Simulation summary

*SiBr2 → *SiBr + *Br on t-WSi2(112) (tetragonal phase, Si-terminated); harmonic transition-state theory on RPBE//rev-vdW-DF2; base-10 logarithm of the forward reaction rate constant in s⁻¹ at 200 °C: 10.5; base-10 logarithm of the forward reaction rate constant in s⁻¹ at 300 °C: 10.8; base-10 logarithm of the forward reaction rate constant in s⁻¹ at 400 °C: 11.1; log10 of the reverse rate constant in s⁻¹ at 300 °C, per site at unit coverages: 6.9; common logarithm of the reaction probability per molecule striking the surface from the gas at 300 °C: 0.0
GaSb (gallium(III) antimonide) [F-43m, No. 216], Se on Sb's site at the antiphase boundary on (110), net charge +1 e; HSE06 on r2SCAN geometries (VASP) (remark: not checked against measurements); ΔE_seg (site adjacent to the fault plane, nearest position, negative = segregation favored): 0.326 eV; minimum segregation energy among sites near the fault, negative if attractive: -0.036 eV
zincite (zinc monoxide), tin on the zinc site paired with a zinc monovacancy, charge +2, spin 1, about Cs symmetry, nucleus: Zn with 4 O at 1.94 to 2.01 Å, 2.01 Å from the atom with the most spin, mean of 2 alike; hybrid DFT (HSE06) (remark: the isotropic part lacks core polarization); smallest-magnitude principal value of the ⁶⁷Zn hyperfine tensor: -8.69 MHz; ⁶⁷Zn HFC tensor eigenvalue of intermediate magnitude: -9.24 MHz; ⁶⁷Zn A-tensor principal value (largest by magnitude): -11.9 MHz
wurtzite indium mononitride [P63mc, No. 186], mean over all directions; PBEsol (partly with r2SCAN force constants) + Boltzmann transport (3- and 4-phonon scattering) (remark: the host's gap nearly or wholly closes in this functional; only informally compared with measurements); phonon thermal conductivity of the isotopically pure crystal at 300 K: 114 W/m·K
B33 HfPt [Cmcm, No. 63], r2SCAN-relaxed structure, a < c < b; r2SCAN + SOC (remark: the lattice has imaginary phonons at 295 K in one or more functionals); mean Fermi velocity vF: 5.42 ×10⁵ m/s
a stack of amorphous SiO2 between W(110) electrodes with 1.8 more O per nm², interface 1; DFT (r2SCAN) (remark: one small model of the interface; the same calculation in HSE06 failed its lab check); n-type Schottky barrier height (metal Fermi level to oxide CBM): 2.51 eV
OH-terminated amorphous Al2O3 (7.2 OH nm⁻²), surface Al atom (bonded to 4 O, and to Si of the adsorbate; 1.6 Å below the adsorbate-free surface's top heavy atom) beside reacted SiCl2 (turned into Cl2HOSi (with OH from the slab, on Al)), at a coverage of 0.90/nm²; r2SCAN+rVV10 (remark: one small patch, and a learned potential made the glass; the surface is metastable, as it has a lower form; other products may be lower); shortest Al-O bond distance: 1.79 angstrom; length of the longest aluminum–oxygen bond: 1.96 angstrom; d(Al–Si_ads): 2.48 angstrom
reaction tmm* → CH2C(CH)CH2* + H* on Al-terminated RuAl(100), tmm: trimethylenemethane; r2SCAN+rVV10//rev-vdW-DF2 (remark: not checked against measurements); ΔE of reaction with adsorbates at infinite separation: 0.96 eV